HSE06+D3(BJ) gives Cl2HY [P6_3/mmc] (uniaxial [1-100] strain of +1%) a computed E_g^dir of 5.303 eV, a hole conductivity effective mass (directional harmonic mean) of 1.464 m_0, an E_strain of 0.654 meV/atom and a longitudinal stress in uniaxial tension (+) or compression (−) of 1.107 GPa.